First-principles data

Calculations on BiSb2Te4(10-11) surface [R-3m] (outermost layer Sb, subsurface Te) with r²SCAN+rVV10 yield a vertical relaxation of surface antimony (negative towards the centre of the slab) of -0.35 angstrom.
With r²SCAN, we obtain for orthorhombic dicobalt phosphide(100) surface (outermost layer Co, subsurface Co, P, P, Co, Co and Co) a vertical relaxation of surface cobalt (negative towards the centre of the slab) of -0.39 angstrom.